formula & case & theory & remark & lowest removal energy found among the sites, with any ligands supplied by the surface [eV] \\
\hline
Cl-exchanged OH,H-co-terminated Ge(100)-(2×1) (one OH and one H per dimer, every OH on the same side of the row) with 3.1 OH per nm² converted to Cl & removal of one surface atom as GeCl(g), 1.28 nm^2 surface supercell & RPBE//r²SCAN+rVV10 & not checked against measurements; an upper bound & 3.67 \\
initially bare Si0.5Ge0.5(100), with buckled dimers (p(2×2)), after adsorbing 3.3 H per nm² & removal of one surface atom as GeH(g), 1.23 nm² cell & rev-vdW-DF2//r²SCAN+rVV10 & not checked against measurements; an upper bound; one random arrangement of the alloy & 5.37 \\
monolayer H-terminated Si(111) (one H per top Si atom) after adsorbing 1.7 HCl molecules per nm² & removal of one surface atom as SiHCl2(g), 1.15 nm^2 surface supercell & rev-vdW-DF2//r²SCAN+rVV10 & not checked against measurements; a rebuilt layer, which a real surface needn't reach; an upper bound & 3.02 \\
rearranged a-Si$_3$N$_4$ with F and NH, loaded with 3.4 adsorbed HF per nm² & removal of one surface atom as NH3(g), 1.16 nm^2 surface supercell & RPBE//r²SCAN+rVV10 & not checked against measurements; a rebuilt layer, which a real surface needn't reach; an upper bound; one patch of a glass that a learned potential made & 0.34 \\
GaN(0001), with three F for every four top Ga atoms, after adsorbing 5.7 HF per nm² & removal of one surface atom as NH3(g), 1.05 nm² cell & r²SCAN+rVV10 & not checked against measurements; a rebuilt layer, which a real surface needn't reach; an upper bound; the polar slab has an unscreened field & 1.10 \\
initially bare W(110), after adsorbing 10.6 S per nm² & removal of one surface atom as W(g), 0.85 nm² cell & r²SCAN+rVV10 & not checked against measurements; an upper bound & 9.10 \\
hydroxylated α-Al2O3(1-102), with 4.1 terminal OH and 4.1 bridging OH per nm², after adsorbing 6.6 HF per nm² & removal of one surface atom as H2O(g), 1.22 nm^2 surface supercell & RPBE//r²SCAN+rVV10 & not checked against measurements; a rebuilt layer, which a real surface needn't reach; an upper bound; the starting surface has a lower form & 0.36 \\
4H-SiC(000-1), with one H on each top C atom, after adsorbing 1.0 HF per nm² & removal of one surface atom as SiF(g), 0.98 nm² cell & RPBE//r²SCAN+rVV10 & not checked against measurements; a rebuilt layer, which a real surface needn't reach; an upper bound; on the hexagonally stacked one of this polytype's two terraces & 8.19 \\